Calculated properties

formula  symmetry  system  method  result
TaNb3As2N2  Cm, #8  at 1.5 gigapascals  r2SCAN  a-axis lattice constant 11.38 Å; b-axis length 3.116 Å; length of lattice vector c 6.551 Å; D_calc 9.463 g/cc; average nearest-neighbor distance 2.341 Å; shortest N nearest-neighbour distance 2.241 Å
BaLuP2O8  P-3m1, #164  (0001) in-plane biaxial strain of -2%  r2SCAN  a-axis lattice constant 5.249 Å; length of lattice vector c 7.710 Å; D_calc 4.533 g/cc; average nearest-neighbor distance 1.693 Å; shortest Lu nearest-neighbour distance 2.163 Å; maximum first-shell bond length around lutetium 2.163 Å